{"compound": "Mo2Sb3(100) surface", "space_group": "C2/m", "system": "thickness t = 11.8 Å", "method": "HSE06 hybrid DFT", "vacuum work function [eV]": 4.98}
{"compound": "Nb2ZrVB3", "space_group": "Cm", "method": "r2SCAN meta-GGA", "average distance d_avg from V to the 4 nearest atoms [Å]": 2.156, "average distance d_avg from Zr to the 4 nearest atoms [Å]": 2.378}
{"compound": "LiCrBr4", "space_group": "P2/m", "method": "rVV10", "remark": "without LO-TO splitting", "ω_max(Γ) [cm^-1]": 301}
{"compound": "TaWGe2Si2", "space_group": "P4/mmm", "system": "neutral vacancy on the germanium sublattice, supercell size: 24 atoms", "method": "v2-sregTM", "DOS near E_F (about ±0.4 eV) [states/eV per atom]": 0.395}
{"compound": "InAlPSb(010) surface", "space_group": "P21/m", "system": "thickness t = 9.9 Å", "method": "HSE12+SOC", "vacuum work function [eV]": 4.46}
{"compound": "Hf2RuAl3", "space_group": "R-3m", "system": "neutral Al-on-Hf antisite, 24-atom cell", "method": "r2SCAN meta-GGA", "mean outward relaxation of the nearest neighbours around the defect [Å]": -0.003, "maximum host-atom displacement Δr_max [Å]": 0.108}
{"compound": "La3Rh2CuIn3(10-10) surface", "space_group": "P-62m", "system": "thickness t = 6.5 Å", "method": "PET-OMAD-S (machine-learned potential)", "surface formation energy [J/m2]": 1.03}
{"compound": "Pb5S3Te2(010) surface", "space_group": "R-3m", "system": "thickness t = 4.3 Å", "method": "r2SCAN meta-GGA", "surface formation energy [J/m2]": 0.20}
{"compound": "Ir3Sn4", "space_group": "R-3m", "method": "PET-OMAD-S (machine-learned potential)", "lowest q = 0 optical phonon frequency ν_opt (minus sign if imaginary) [cm^-1]": 74.00}
{"compound": "Li3AgBi4Zr2O8Se4", "space_group": "C222", "method": "r2SCAN meta-GGA", "cell volume per atom [Å3/atom]": 15.9}
{"compound": "NaCoF3(001) surface", "space_group": "Pnma", "system": "thickness t = 10.7 Å", "method": "HISS", "remark": "not the ground state; doubtful: it includes the strain energy of another functional's geometry", "surface formation energy [J/m2]": 0.57}
{"compound": "HfPdSi(10-10) surface", "space_group": "P-62m", "system": "thickness t = 13.2 Å", "method": "DFT (PBEsol)", "vacuum work function [eV]": 4.26}